Calculated properties

| Crystal | Space group | Case | Functional | Remark | Result | experimental value |
|---|---|---|---|---|---|---|
| PbTe2 | I4/mcm, No. 140 | +6.75% shear strain between [110] and [001] | r2SCAN meta-GGA | - | lowest q = 0 optical phonon frequency ν_opt (minus sign if imaginary) -28.84 cm-1 | - |
| LiNO2 | Imm2 | - | r2SCAN meta-GGA | - | formation energy -0.97 eV/atom | LiNO2 (phase not stated): formation enthalpy -372.4 kJ/mol (298 K) |
| Ag2HgSnS3Te | Cm, No. 8 | - | HSE06 hybrid DFT | doubtful: it includes the strain energy of another functional's geometry | formation energy -0.27 eV/atom | - |
| SrYNO | P4/mmm | - | HSE06 hybrid DFT | - | calculated direct band gap 1.637 eV | - |